Computed values

strontium iridium platinum nitride (Sr$_2$IrPtN) in P4/mmm, tetragonal / r²SCAN / plasma frequency: 4.20 eV / rms Fermi velocity: 8.98 ×10⁵ m/s / resistivity times mean free path: 26.1 ×10⁻¹⁶ Ω m² / lowest plasma frequency: 0.97 eV / highest plasma frequency: 7.14 eV / resistivity times mean free path along best axis: 9.12 ×10⁻¹⁶ Ω m²
intermetallic HfNi$_7$ in Fm$\bar{3}$m, cubic / r²SCAN / plasma frequency: 3.51 eV / rms Fermi velocity: 2.53 ×10⁵ m/s / resistivity times mean free path: 12.3 ×10⁻¹⁶ Ω m² / spin polarisation of current: 8 %
trigonal barium disilicide in P$\bar{3}$m1, trigonal / r²SCAN / plasma frequency: 3.46 eV / rms Fermi velocity: 6.47 ×10⁵ m/s / resistivity times mean free path: 27.8 ×10⁻¹⁶ Ω m² / lowest plasma frequency: 2.94 eV / highest plasma frequency: 3.69 eV / resistivity times mean free path along best axis: 25.4 ×10⁻¹⁶ Ω m²
intermetallic Y$_2$PdGa$_{12}$ in P4/nbm, tetragonal / r²SCAN / plasma frequency: 3.78 eV / rms Fermi velocity: 6.88 ×10⁵ m/s / resistivity times mean free path: 26.5 ×10⁻¹⁶ Ω m² / lowest plasma frequency: 2.50 eV / highest plasma frequency: 4.28 eV / resistivity times mean free path along best axis: 21.5 ×10⁻¹⁶ Ω m²
SrPd7Sn2P2 in C2/m / r²SCAN / plasma frequency: 3.94 eV / rms Fermi velocity: 5.34 ×10⁵ m/s / resistivity times mean free path: 17.7 ×10⁻¹⁶ Ω m² / lowest plasma frequency: 2.70 eV / highest plasma frequency: 4.52 eV / resistivity times mean free path along best axis: 13.4 ×10⁻¹⁶ Ω m²
lithium nickel chromium selenide (LiNiCr$_4$Se$_8$) in F$\bar{4}$3m, cubic / r²SCAN / plasma frequency: 0.92 eV / rms Fermi velocity: 1.64 ×10⁵ m/s / resistivity times mean free path: 116 ×10⁻¹⁶ Ω m² / spin polarisation of current: -38 %
GeAsTe2 in Pmmm / r2SCAN+rVV10 / plasma frequency: 7.87 eV / rms Fermi velocity: 11.0 ×10⁵ m/s / resistivity times mean free path: 9.51 ×10⁻¹⁶ Ω m² / lowest plasma frequency: 7.72 eV / highest plasma frequency: 7.94 eV / resistivity times mean free path along best axis: 9.11 ×10⁻¹⁶ Ω m²
intermetallic Zr$_3$Pd in Cmcm, orthorhombic / r²SCAN / plasma frequency: 2.53 eV / rms Fermi velocity: 2.22 ×10⁵ m/s / resistivity times mean free path: 19.1 ×10⁻¹⁶ Ω m² / lowest plasma frequency: 2.13 eV / highest plasma frequency: 2.87 eV / resistivity times mean free path along best axis: 15.1 ×10⁻¹⁶ Ω m²
intermetallic YMg$_4$Pt$_2$ in P4$_2$/mnm, tetragonal / r²SCAN / plasma frequency: 4.49 eV / rms Fermi velocity: 5.51 ×10⁵ m/s / resistivity times mean free path: 14.8 ×10⁻¹⁶ Ω m² / lowest plasma frequency: 4.10 eV / highest plasma frequency: 5.19 eV / resistivity times mean free path along best axis: 11.2 ×10⁻¹⁶ Ω m²
intermetallic Y$_6$CoZn$_5$ in Immm, orthorhombic / r²SCAN / plasma frequency: 3.20 eV / rms Fermi velocity: 3.56 ×10⁵ m/s / resistivity times mean free path: 18.6 ×10⁻¹⁶ Ω m² / lowest plasma frequency: 3.08 eV / highest plasma frequency: 3.33 eV / resistivity times mean free path along best axis: 16.8 ×10⁻¹⁶ Ω m²
YAu4Zn2 in I4/mmm / r²SCAN / plasma frequency: 5.74 eV / rms Fermi velocity: 7.51 ×10⁵ m/s / resistivity times mean free path: 12.1 ×10⁻¹⁶ Ω m² / lowest plasma frequency: 5.71 eV / highest plasma frequency: 5.76 eV / resistivity times mean free path along best axis: 11.5 ×10⁻¹⁶ Ω m²
cesium thallium zirconium bromide (CsTl$_2$ZrBr$_8$) in P2/m, monoclinic / r2SCAN+rVV10 / plasma frequency: 2.02 eV / rms Fermi velocity: 10.6 ×10⁵ m/s / resistivity times mean free path: 128 ×10⁻¹⁶ Ω m² / lowest plasma frequency: 0.01 eV / highest plasma frequency: 3.49 eV / resistivity times mean free path along best axis: 42.7 ×10⁻¹⁶ Ω m²
intermetallic Sr$_2$Au$_5$Zn$_5$ in Pmmm, orthorhombic / r²SCAN / plasma frequency: 6.04 eV / rms Fermi velocity: 8.94 ×10⁵ m/s / resistivity times mean free path: 13.0 ×10⁻¹⁶ Ω m² / lowest plasma frequency: 4.94 eV / highest plasma frequency: 7.64 eV / resistivity times mean free path along best axis: 8.66 ×10⁻¹⁶ Ω m²
Sr6Zn5Al in Cmmm / r²SCAN / plasma frequency: 3.66 eV / rms Fermi velocity: 4.74 ×10⁵ m/s / resistivity times mean free path: 19.5 ×10⁻¹⁶ Ω m² / lowest plasma frequency: 3.54 eV / highest plasma frequency: 3.76 eV / resistivity times mean free path along best axis: 18.1 ×10⁻¹⁶ Ω m²
titanium indium germanide (Ti$_6$In$_2$Ge) in P$\bar{6}$2m, hexagonal / r²SCAN / plasma frequency: 1.53 eV / rms Fermi velocity: 1.50 ×10⁵ m/s / resistivity times mean free path: 34.3 ×10⁻¹⁶ Ω m² / lowest plasma frequency: 1.38 eV / highest plasma frequency: 1.79 eV / resistivity times mean free path along best axis: 25.5 ×10⁻¹⁶ Ω m²
Hf2Ta2Rh in I4/mmm / r²SCAN / plasma frequency: 4.71 eV / rms Fermi velocity: 4.02 ×10⁵ m/s / resistivity times mean free path: 9.55 ×10⁻¹⁶ Ω m² / lowest plasma frequency: 2.83 eV / highest plasma frequency: 5.40 eV / resistivity times mean free path along best axis: 7.35 ×10⁻¹⁶ Ω m²
intermetallic TaNb$_3$W$_4$ in Pmmm, orthorhombic / r²SCAN / plasma frequency: 7.62 eV / rms Fermi velocity: 7.55 ×10⁵ m/s / resistivity times mean free path: 7.15 ×10⁻¹⁶ Ω m² / lowest plasma frequency: 7.00 eV / highest plasma frequency: 8.08 eV / resistivity times mean free path along best axis: 6.32 ×10⁻¹⁶ Ω m²
intermetallic LaSc$_2$Au$_4$Al in R$\bar{3}$m, rhombohedral / r²SCAN / plasma frequency: 2.48 eV / rms Fermi velocity: 3.20 ×10⁵ m/s / resistivity times mean free path: 29.8 ×10⁻¹⁶ Ω m² / lowest plasma frequency: 2.32 eV / highest plasma frequency: 2.55 eV / resistivity times mean free path along best axis: 27.7 ×10⁻¹⁶ Ω m²
B2 RuTi / r²SCAN / plasma frequency: 4.75 eV / rms Fermi velocity: 7.41 ×10⁵ m/s / resistivity times mean free path: 16.4 ×10⁻¹⁶ Ω m²
Ni5SiS2 in I4/mmm / r2SCAN+rVV10 / plasma frequency: 3.01 eV / rms Fermi velocity: 3.50 ×10⁵ m/s / resistivity times mean free path: 20.0 ×10⁻¹⁶ Ω m² / lowest plasma frequency: 0.77 eV / highest plasma frequency: 3.64 eV / resistivity times mean free path along best axis: 13.7 ×10⁻¹⁶ Ω m²
intermetallic Sr$_2$Ag$_7$In$_{12}$ in P$\bar{6}$, hexagonal / r²SCAN / plasma frequency: 3.86 eV / rms Fermi velocity: 6.02 ×10⁵ m/s / resistivity times mean free path: 21.4 ×10⁻¹⁶ Ω m² / lowest plasma frequency: 3.32 eV / highest plasma frequency: 4.76 eV / resistivity times mean free path along best axis: 14.9 ×10⁻¹⁶ Ω m²
intermetallic SrZnAl$_3$ in I4mm, tetragonal / r²SCAN / plasma frequency: 4.66 eV / rms Fermi velocity: 8.38 ×10⁵ m/s / resistivity times mean free path: 21.3 ×10⁻¹⁶ Ω m² / lowest plasma frequency: 2.48 eV / highest plasma frequency: 5.44 eV / resistivity times mean free path along best axis: 16.2 ×10⁻¹⁶ Ω m²
intermetallic ScPd$_2$In$_2$ in P$\bar{3}$m1, trigonal / r²SCAN / plasma frequency: 4.74 eV / rms Fermi velocity: 7.42 ×10⁵ m/s / resistivity times mean free path: 16.7 ×10⁻¹⁶ Ω m² / lowest plasma frequency: 4.11 eV / highest plasma frequency: 5.80 eV / resistivity times mean free path along best axis: 11.0 ×10⁻¹⁶ Ω m²
intermetallic Ca$_2$Zn$_3$InAl$_4$ in P$\bar{4}$m2, tetragonal / r²SCAN / plasma frequency: 5.01 eV / rms Fermi velocity: 8.51 ×10⁵ m/s / resistivity times mean free path: 18.1 ×10⁻¹⁶ Ω m² / lowest plasma frequency: 3.17 eV / highest plasma frequency: 5.72 eV / resistivity times mean free path along best axis: 14.4 ×10⁻¹⁶ Ω m²